Computed values

At the DFT-r2SCAN level, a (100) slab of V6CoGa in Pm-3 (V termination above V2Co) shows an electron work function of 4.00 eV.